Simulation summary

Br6 Ca2 Mn1 [R-3] / HSE06 / largest spin moment on one atom 4.567 μB
Mn2AgSnTe4 [I-42m], on the lattice of Mn2AgSnSe4 / r²SCAN / largest spin moment on one atom 3.927 μB